Simulation summary

| formula | system | functional | remark | result |
|---|---|---|---|---|
| amorphous Si46N32C26H28 (SiCN:H, [H] = 21 at.%) | one H2O molecule | rev-vdW-DF2 on r2SCAN+rVV10 geometries | not checked against measurements; the glass is a bond-switching model; for the intact gas, which may also react with the glass; may be too low, as a cell with no path isn't counted; in some cells a lower path may be missing | energy barrier for permeation from the gas phase to the highest saddle point on the most favourable path through the glass, median across 4 simulation cells 1.14 eV; median diffusion activation energy ED (4 cells, maximum along the most favourable pathway through the glass, measured from the most stable site) 1.81 eV |
| amorphous Si4O5N2 network | one Kr atom, at the bottleneck of one simulation cell, within a ring of 8 Si, 4 N and 4 O, centered 1.77 Å from the nearest atom of the unperturbed glass, shortest contact Kr···O 2.53 Å | PBE0-D3(BJ) on r2SCAN+rVV10 geometries | not checked against measurements; a learned potential made the glass | permeation barrier (highest point on the lowest-barrier path through the glass, relative to the free gas) 3.70 eV; diffusion energy barrier ΔE_diff (top of the easiest pathway through the glass, with the lowest-energy site as zero) 3.53 eV |
| methyl-terminated OSG (SiCOH) with Me/Si ≈ 0.33 (Si30C10O55H30 cell) | one H2O molecule, at the bottleneck of one simulation cell, centered 1.13 Å from the nearest atom of the unperturbed glass, shortest guest–host contact H···O 1.84 Å | r2SCAN on r2SCAN+rVV10 geometries | not checked against measurements; the glass is a bond-switching model | permeation barrier (highest point on the lowest-barrier path through the glass, relative to the free gas) 0.24 eV; diffusion energy barrier ΔE_diff (top of the easiest pathway through the glass, with the lowest-energy site as zero) 0.56 eV |
| BPSG oxide with atomic ratios B/Si = 3/14 and P/Si = 2/14 (simulation cell Si28B6P4O75) | one Xe atom | r2SCAN+rVV10 | not checked against measurements; the glass is a bond-switching model; in some cells a lower path may be missing, or counted from a lower form of the glass | energy barrier for permeation from the gas phase to the highest saddle point on the most favourable path through the glass, median across 5 simulation cells 2.41 eV; ZPVE-corrected permeation energy barrier (top of the easiest percolation path through the glass, free gas taken as zero, median over 5 cells) 2.42 eV; median diffusion activation energy ED (5 cells, maximum along the most favourable pathway through the glass, measured from the most stable site) 2.43 eV; diffusion barrier height ΔE‡ + ΔZPE (highest point of the easiest path through the glass minus the lowest site, median of 5 cells) 2.43 eV |
| Si32C16O48H32 supercell representing OSG (SiCOH) with one CH2 bridge per three oxygen bridges | one CH4 molecule, at the bottleneck of one cell, ring of 11 Si, 5 C and 6 O atoms, centered 1.43 Å from the nearest atom of the unperturbed glass, shortest contact H–H 1.79 Å | r2SCAN on r2SCAN+rVV10 geometries | not checked against measurements; the glass is a bond-switching model | permeation barrier (highest point on the lowest-barrier path through the glass, relative to the free gas) 1.56 eV; diffusion energy barrier ΔE_diff (top of the easiest pathway through the glass, with the lowest-energy site as zero) 1.67 eV |
| hydrogenated a-C containing 36 atom % H (C96H54 supercell) | one H2 molecule, single-cell bottleneck, center-to-nearest-atom distance 1.87 Å in the pristine glass, closest gas–glass approach 1.81 Å between H and H | PBE0-D3(BJ) on r2SCAN+rVV10 geometries | the same calculation in r2SCAN+rVV10 missed its lab check on average over such films; the glass is a bond-switching model | permeation barrier (highest point on the lowest-barrier path through the glass, relative to the free gas) 0.28 eV; diffusion energy barrier ΔE_diff (top of the easiest pathway through the glass, with the lowest-energy site as zero) 0.44 eV |
| amorphous Si36N22C28H54 (SiCN:H, [H] = 39 at.%) | one CO2 molecule, at the bottleneck of one simulation cell, in a ring of 13 Si, 10 C and 3 N atoms, centered 1.98 Å from the nearest atom of the unperturbed glass, shortest contact O–H 2.27 Å | r2SCAN on r2SCAN+rVV10 geometries | not checked against measurements; the glass is a bond-switching model; for the intact gas, which may also react with the glass | permeation barrier (highest point on the lowest-barrier path through the glass, relative to the free gas) 0.47 eV; diffusion energy barrier ΔE_diff (top of the easiest pathway through the glass, with the lowest-energy site as zero) 0.66 eV |
| porous OSG (SiCOH) with CH3/Si = 2/3 (Si27C18O45H54 cell) | one HCl molecule, at the bottleneck of one simulation cell, centered 2.63 Å from the nearest atom of the unperturbed glass, shortest guest–host contact H···O 2.56 Å | r2SCAN on r2SCAN+rVV10 geometries | not checked against measurements; the glass is a bond-switching model; a lower path may be missing | permeation barrier (highest point on the lowest-barrier path through the glass, relative to the free gas) -0.07 eV; diffusion energy barrier ΔE_diff (top of the easiest pathway through the glass, with the lowest-energy site as zero) 0.15 eV |
| non-crystalline SiBCN with 8 atom % H (represented by Si28B24N54C8H10) | one N2 molecule, site: one cell's bottleneck, ring: 8 Si, 3 B, 11 N, center to nearest atom of undisturbed glass: 1.91 Å, shortest contact: N–H 2.21 Å | rev-vdW-DF2 on r2SCAN+rVV10 geometries | not checked against measurements; the glass is a bond-switching model; for the intact gas, which may also react with the glass | permeation barrier (highest point on the lowest-barrier path through the glass, relative to the free gas) 1.32 eV |
| phosphorus-doped oxide (PSG) with 1 P per 8 Si (Si32P4O74 cell) | one NH3 molecule, at the bottleneck of one simulation cell, within a ring of 7 Si, 2 P and 9 O, centered 2.32 Å from the nearest atom of the unperturbed glass, shortest contact H···O 2.05 Å | PBE0-D3(BJ) on r2SCAN+rVV10 geometries | not checked against measurements; the glass is a bond-switching model | permeation barrier (highest point on the lowest-barrier path through the glass, relative to the free gas) 0.14 eV; diffusion energy barrier ΔE_diff (top of the easiest pathway through the glass, with the lowest-energy site as zero) 1.06 eV |
| amorphous SiO2 of low density | one Ar atom, at one cell's bottleneck, in a ring of 10 Si and 10 O atoms, centred 2.87 Å from the nearest atom of the undisturbed glass, closest contact Ar to O 2.97 Å | r2SCAN+rVV10 | not checked against measurements; the glass is a bond-switching model; the top is approximate, as no saddle converged | permeation barrier (highest point on the lowest-barrier path through the glass, relative to the free gas) -0.06 eV; diffusion energy barrier ΔE_diff (top of the easiest pathway through the glass, with the lowest-energy site as zero) 0.17 eV; ΔE_ZPE for the barrier to permeation 0.01 eV |
| amorphous SiO2 with one OH group to six Si (modelled as Si36O75H6) | one Kr atom, at one cell's bottleneck, in a ring of 9 Si and 9 O atoms, centred 2.09 Å from the nearest atom of the undisturbed glass, closest contact Kr to O 2.74 Å | r2SCAN+rVV10 | not checked against measurements; the glass is a bond-switching model | permeation barrier (highest point on the lowest-barrier path through the glass, relative to the free gas) 1.81 eV; diffusion energy barrier ΔE_diff (top of the easiest pathway through the glass, with the lowest-energy site as zero) 2.05 eV; ΔE_ZPE for the barrier to permeation 0.02 eV |
| amorphous silicon oxyfluoride (SiOF) whose F atomic fraction is 7% (represented by Si36F8O68) | one H2 molecule, passing through a ring of 12 Si and 12 O at one periodic cell's bottleneck, centred 2.5 Å from the nearest atom of the undisturbed structure, closest contact 2.39 Å between H of the gas and O of the glass | r2SCAN+rVV10 | not checked against measurements; the glass is a bond-switching model | permeation barrier (highest point on the lowest-barrier path through the glass, relative to the free gas) 0.02 eV; diffusion energy barrier ΔE_diff (top of the easiest pathway through the glass, with the lowest-energy site as zero) 0.15 eV; ΔE_ZPE for the barrier to permeation 0.07 eV |
| hydrogenated amorphous silicon carbide (SiC:H) with 42% H (modelled as Si40C44H60) | one Ne atom, at one cell's bottleneck, in a ring of 11 Si and 11 C atoms, centred 1.62 Å from the nearest atom of the undisturbed glass, closest contact Ne to H 2.01 Å | r2SCAN on r2SCAN+rVV10 geometries | not checked against measurements; the glass is a bond-switching model | permeation barrier (highest point on the lowest-barrier path through the glass, relative to the free gas) 0.96 eV; diffusion energy barrier ΔE_diff (top of the easiest pathway through the glass, with the lowest-energy site as zero) 0.97 eV |
| amorphous Al3O3N network | one Ar atom | PBE0-D3(BJ) on r2SCAN+rVV10 geometries | not checked against measurements; a learned potential made the glass; in some cells one of the path's saddles is unconfirmed, so the barrier may be too low, or a lower path may be missing | energy barrier for permeation from the gas phase to the highest saddle point on the most favourable path through the glass, median across 5 simulation cells 5.45 eV; median diffusion activation energy ED (5 cells, maximum along the most favourable pathway through the glass, measured from the most stable site) 3.39 eV |
| amorphous sp²-bonded BN | one Ar atom, at one cell's bottleneck, in a ring of 6 B and 6 N atoms, centred 1.79 Å from the nearest atom of the undisturbed glass, closest contact Ar to B 2.42 Å | rev-vdW-DF2 on r2SCAN+rVV10 geometries | not checked against measurements; the glass is a bond-switching model | permeation barrier (highest point on the lowest-barrier path through the glass, relative to the free gas) 4.26 eV; diffusion energy barrier ΔE_diff (top of the easiest pathway through the glass, with the lowest-energy site as zero) 4.60 eV |
| a-SiN:H with 20 at.% H (Si44N62H26 model) | one triplet O2 molecule, in one cell's bottleneck window, ringed by 9 silicon and 9 nitrogen atoms, centered 1.79 Å from the nearest atom of the unperturbed matrix, closest approach 1.99 Å between oxygen and hydrogen | r2SCAN+rVV10 | not checked against measurements; the glass is a bond-switching model; the search can miss sites where the gas takes an electron or reacts; for the intact gas, which may also react with the glass | permeation barrier (highest point on the lowest-barrier path through the glass, relative to the free gas) 0.73 eV; diffusion energy barrier ΔE_diff (top of the easiest pathway through the glass, with the lowest-energy site as zero) 1.07 eV; ΔE_ZPE for the barrier to permeation 0.04 eV |
| amorphous SiOCN with 11% H (modelled as Si40O40N18C10H14) | one Ne atom, at one cell's bottleneck, in a ring of 9 Si, 6 N and 3 O atoms, centred 1.61 Å from the nearest atom of the undisturbed glass, closest contact Ne to H 1.99 Å | PBE0-D3(BJ) on r2SCAN+rVV10 geometries | not checked against measurements; the glass is a bond-switching model | permeation barrier (highest point on the lowest-barrier path through the glass, relative to the free gas) 0.34 eV; diffusion energy barrier ΔE_diff (top of the easiest pathway through the glass, with the lowest-energy site as zero) 0.44 eV |
| amorphous HfSiO4 network | one He atom | r2SCAN+rVV10 | not checked against measurements; a learned potential made the glass | energy barrier for permeation from the gas phase to the highest saddle point on the most favourable path through the glass, median across 5 simulation cells 0.47 eV; ZPVE-corrected permeation energy barrier (top of the easiest percolation path through the glass, free gas taken as zero, median over 5 cells) 0.52 eV; median diffusion activation energy ED (5 cells, maximum along the most favourable pathway through the glass, measured from the most stable site) 0.50 eV; diffusion barrier height ΔE‡ + ΔZPE (highest point of the easiest path through the glass minus the lowest site, median of 5 cells) 0.53 eV |